{"formula": "amorphous SiO2 surface with an OH density of 4.1 nm⁻²", "case": "reaction [C2H2N3]* + Ru(EtCp)2 → EtCp* + [C2H2N3]Ru(EtCp) (Ru(EtCp)2 = bis(ethylcyclopentadienyl)ruthenium) at a full inhibitor layer of 1,2,4-triazole (bound by triazole + OH* → C2H2N3* + H2O; 3.4 per nm²), less one molecule per cell,, 1.45 nm² cell, gas at 10 Pa", "xc": "transition-state theory on ωB97M-V//r²SCAN+rVV10", "remark": "not checked against measurements; a higher saddle may lie on the way; from a constrained structure, not a true saddle; one patch of a glass that a learned potential made; the slab has a lower form; with estimated vibrations", "log10[k(250 °C)/s⁻¹] for the adsorbed precursor state reacting": -25.3}